SrFeSi (space group P4/nmm) by r²SCAN+rVV10 -> density 4.42 g/cm³, energy above competing phases 123 meV/atom, cohesive energy 4.16 eV/atom, states at Fermi level 0.13 per eV per atom
ZnInGaS4 (space group R3m) by r²SCAN+rVV10 -> density 4.27 g/cm³, energy above competing phases 81 meV/atom, cohesive energy 3.59 eV/atom
Cu2AlCrO4 (space group R-3m) by r²SCAN+U -> density 5.41 g/cm³, energy above competing phases 9 meV/atom
B2 LuPd by PBE -> density 11.42 g/cm³, energy above competing phases 8 meV/atom, cohesive energy 4.85 eV/atom, states at Fermi level 0.56 per eV per atom